Calculated properties

crystal & system & theory & remark & net energy change on reversing the polarization from down to up [J/m^2] \\
\hline
MFM capacitor at V = 0 (film: Pca21 Hf$_{0.5}$Zr$_{0.5}$O$_2$ (001), both electrodes: RuO$_2$ (100) with O termination) & 8 cation planes thick, ordered alloy, rutile RuO2 strained to fit the film, abrupt single-domain model, polarization counted from cubic fluorite, with 1/2 O removed and 1/2 F added for each outermost cation at its top interface & spin-polarized r²SCAN+rVV10 on geometries relaxed without spin & not checked against measurements; an electrode reconstructed; an energy is sensitive to spin & 0.35 \\
MFM capacitor at V = 0 (film: Pca21 Hf$_{0.5}$Zr$_{0.5}$O$_2$ (001), both electrodes: TiN (111) with Ti termination) & 8 cation planes thick, ordered alloy, rock-salt TiN strained to fit the film, abrupt single-domain model, polarization counted from cubic fluorite, with Y in place of all the outermost cations and 1/2 O removed for each outermost cation at its top interface & PBEsol with a finer k-mesh on r²SCAN+rVV10 geometries & not checked against measurements & -0.52 \\